Simulation summary

scalar-relativistic r2SCAN gives an isolated pair of neutral C and Sn atoms (lowest electronic state found, positive if the Sn end is positive) a dipole moment with the atoms 0.15 Å apart of -0.26 D, a dipole moment with the atoms 0.2 Å apart of -0.01 D, a dipole moment with the atoms 0.25 Å apart of 0.17 D, a dipole moment with the atoms 0.3 Å apart of -0.03 D, a dipole moment with the atoms 0.35 Å apart of -0.60 D and a dipole moment with the atoms 0.4 Å apart of -1.44 D. PBE0-D3(BJ) predicts that gaseous Al(N(CH3)2)2Cl has an electric dipole moment of 2.15 D, an E_HOMO of -6.22 eV, a computed HOMO–LUMO energy gap of 5.77 eV, a zero-point vibrational energy (ZPVE) of 437.9 kJ/mol and a S° at 298 K of 441 J/(mol K). scalar-relativistic r2SCAN gives a two-atom system of uncharged O and Ar in free space (lowest electronic state found, positive when Ar carries the partial positive charge) a dipole moment with the atoms 0.35 Å apart of 0.66 D, a dipole moment with the atoms 0.4 Å apart of 1.43 D, a dipole moment with the atoms 0.45 Å apart of -0.31 D, a dipole moment with the atoms 0.5 Å apart of -2.01 D, a dipole moment with the atoms 0.6 Å apart of -3.40 D and a dipole moment with the atoms 0.7 Å apart of -3.28 D. PBE0-D3(BJ) predicts that gaseous [ZrH4]2 has a dipole moment of 5.37 D, an E_HOMO of -7.63 eV, a computed HOMO-LUMO energy gap of 4.44 eV, a zero-point vibrational energy (ZPVE) of 136.7 kJ/mol, a standard molar entropy S°_m(298 K) of 333 J/(mol K) and a wavenumber of the strongest IR-active mode in the harmonic approximation of 1573 cm⁻¹. PBE0-D3(BJ) predicts that gaseous [Sc(SMe)3]2 has a dipole moment of 0.01 D, an E_HOMO of -6.71 eV, a computed HOMO-LUMO energy gap of 4.44 eV, a zero-point vibrational energy (ZPVE) of 620.3 kJ/mol, a standard molar entropy S°_m(298 K) of 718 J/(mol K) and a wavenumber of the strongest IR-active mode in the harmonic approximation of 426 cm⁻¹. ωB97X-D3(BJ) gives gaseous RhH(CH3)Cp a dipole moment of 2.26 D. ωB97X-D3(BJ) gives gaseous MoH(OH)F4 a dipole moment of 0.93 D. PBE0-D3(BJ) gives gaseous TaCl4(OiPr) a dipole moment of 4.17 D, an E_HOMO of -8.57 eV, a computed HOMO-LUMO energy gap of 5.44 eV, a zero-point vibrational energy (ZPVE) of 271.7 kJ/mol, a standard molar entropy S°_m(298 K) of 499 J/(mol K) and a wavenumber of the strongest IR-active mode in the harmonic approximation of 1058 cm⁻¹. PBE0-D3(BJ) gives gaseous Ge(hmds)2 (hmds: bis(trimethylsilyl)amido) a dipole moment of 0.25 D, an E_HOMO of -6.14 eV, a computed HOMO-LUMO energy gap of 4.64 eV, a zero-point vibrational energy (ZPVE) of 1204.0 kJ/mol, a standard molar entropy S°_m(298 K) of 834 J/(mol K) and a wavenumber of the strongest IR-active mode in the harmonic approximation of 865 cm⁻¹. scalar-relativistic r2SCAN predicts that a two-atom system of uncharged Pd and Sn in free space (lowest electronic state found, positive when Sn carries the partial positive charge) has a dipole moment with the atoms 0.35 Å apart of -1.44 D, a dipole moment with the atoms 0.4 Å apart of -2.03 D, a dipole moment with the atoms 0.45 Å apart of -2.11 D, a dipole moment with the atoms 0.5 Å apart of -1.06 D, a dipole moment with the atoms 0.6 Å apart of 1.54 D and a dipole moment with the atoms 0.7 Å apart of 1.16 D. PBE0-D3(BJ) gives gaseous TiFCl3 a dipole moment of 0.24 D, an E_HOMO of -9.65 eV, a computed HOMO-LUMO energy gap of 6.03 eV, a zero-point vibrational energy (ZPVE) of 17.7 kJ/mol, a standard molar entropy S°_m(298 K) of 352 J/(mol K) and a wavenumber of the strongest IR-active mode in the harmonic approximation of 514 cm⁻¹. PBE0-D3(BJ) gives gaseous HfPhCl3 a dipole moment of 2.30 D, an E_HOMO of -7.73 eV, a computed HOMO-LUMO energy gap of 5.60 eV, a zero-point vibrational energy (ZPVE) of 245.5 kJ/mol, a standard molar entropy S°_m(298 K) of 472 J/(mol K) and a wavenumber of the strongest IR-active mode in the harmonic approximation of 389 cm⁻¹. ωB97M-V without VV10//ωB97X-D3(BJ) gives gaseous Mo(C6H6)(CO)2 (name: (benzene)dicarbonylmolybdenum) a dipole moment of 3.85 D. PBE0-D3(BJ) predicts that gaseous Zr(MeCp)(NMe2)3 has a dipole moment of 0.36 D, an E_HOMO of -5.49 eV, a computed HOMO-LUMO energy gap of 5.21 eV, a zero-point vibrational energy (ZPVE) of 934.0 kJ/mol, a standard molar entropy S°_m(298 K) of 638 J/(mol K) and a wavenumber of the strongest IR-active mode in the harmonic approximation of 986 cm⁻¹. ωB97M-V without VV10//ωB97X-D3(BJ) predicts that gaseous GeH3F (name: fluorogermane) has a dipole moment of 2.26 D. rev-vdW-DF2 predicts that gaseous GeBr4 (from the crystal with space group P21/c, 4 formula units per primitive cell) has a dipole moment of 0.00 D, a smallest harmonic vibrational wavenumber ν̃_min of 70 cm⁻¹ and a d_avg(Ge–Br) of 2.302 Å. ωB97X-D3(BJ) predicts that gaseous Ta(NH2NH)F4 has a dipole moment of 6.50 D. scalar-relativistic r2SCAN gives a two-atom system of uncharged B and Ba in free space (lowest electronic state found, positive when Ba carries the partial positive charge) a dipole moment with the atoms 1 Å apart of 1.46 D, a dipole moment with the atoms 1.1 Å apart of 2.26 D, a dipole moment with the atoms 1.2 Å apart of 3.12 D, a dipole moment with the atoms 1.3 Å apart of 3.90 D, a dipole moment with the atoms 1.4 Å apart of 6.93 D and a dipole moment with the atoms 1.5 Å apart of 6.91 D. ωB97M-V without VV10//ωB97X-D3(BJ) predicts that gaseous CoCp(NH3) (name: ammine(cyclopentadienyl)cobalt) has a dipole moment of 6.30 D. PBE0-D3(BJ) gives gaseous Sb(OMe)3 a dipole moment of 1.25 D, an E_HOMO of -7.69 eV, a computed HOMO-LUMO energy gap of 6.93 eV, a zero-point vibrational energy (ZPVE) of 328.3 kJ/mol, a standard molar entropy S°_m(298 K) of 444 J/(mol K) and a wavenumber of the strongest IR-active mode in the harmonic approximation of 1098 cm⁻¹. ωB97X-D3(BJ) gives gaseous PtH(OH)(PF3)3 (remark: a species has a lower, rearranged form) a dipole moment of 1.95 D. PBE0-D3(BJ) predicts that gaseous SiH3OCH(CH2N(CH3)2)(CH3) has an electric dipole moment of 3.50 D, an E_HOMO of -6.76 eV, a computed HOMO–LUMO energy gap of 6.46 eV, a zero-point vibrational energy (ZPVE) of 521.3 kJ/mol and a S° at 298 K of 417 J/(mol K). ωB97M-V without VV10//ωB97X-D3(BJ) predicts that gaseous HfCl3(OSiH3) (name: trichloro(siloxo)hafnium) has a dipole moment of 1.90 D. scalar-relativistic r2SCAN gives a two-atom system of uncharged W and Bi in free space (lowest electronic state found, positive when Bi carries the partial positive charge) a dipole moment with the atoms 0.45 Å apart of -1.77 D, a dipole moment with the atoms 0.5 Å apart of 0.31 D, a dipole moment with the atoms 0.6 Å apart of -1.11 D, a dipole moment with the atoms 0.7 Å apart of -0.67 D, a dipole moment with the atoms 0.8 Å apart of -0.34 D and a dipole moment with the atoms 0.9 Å apart of -0.42 D.